DFT results

Crystal; Symmetry; System; Functional; Electron-phonon resistivity at 300 K [micro-ohm cm]
tetragonal Mo₄Ag intermetallic; I4/m; -; r2SCAN meta-GGA; 50.3
hexagonal TiMoCAs; P6̄m2; in the TiNbCAs lattice; DFT (PBEsol); 56.3
ScHfRuNi; F-43m; -; DFT (PBEsol); 11.7
trigonal Sc₃GeTe₂; P3̄m1; in the Y₃GeTe₂ lattice; DFT (PBEsol); 55.2
tetragonal yttrium silicide (Y₃Si₂); P4/mbm; -; DFT (PBEsol); 84.9
rhombohedral barium nickel silicide (BaNiSi₂); R3m; -; DFT (PBEsol); 37.9
cubic CuAl₃ intermetallic; Pm3̄m; -; r2SCAN meta-GGA; 4.5
Ni2CuAl; I-4m2; -; DFT (PBEsol); 7.0